First-principles data

| formula | space group | system | theory | remark | result |
|---|---|---|---|---|---|
| hexagonal NTa | P$\bar{6}$2m | interstitial Ar (Ar$_{i}$) diffusion, along the migration path, Ar displaces a host N atom and occupies its site | PBEsol on rescaled r2SCAN geometries | not checked against measurements; the small cell strains the interstitial, raising its energy; the small cell strains the saddle, raising its energy; a lower path may have been missed | migration barrier for diffusion in three dimensions (without zero-point energy) 3.57 eV; migration barrier for diffusion in three dimensions (with zero-point energy from r2SCAN) 3.56 eV |
| the aqueous conversion of [Cu(C6H18N4)]⁺ (roughly tetrahedral, singlet, ligand bound by 4 amine N) to [Cu(C6H18N4)(H2O)]⁺ (tetrahedral, singlet, ligand bound by 3 amine N) | - | balanced by liquid water; ligand, in any protonation state: triethylenetetramine | ωB97M-V/SMD//B3LYP-D4 with no outer waters | not checked against measurements | standard Gibbs energy change at 25 °C 35.0 kJ/mol |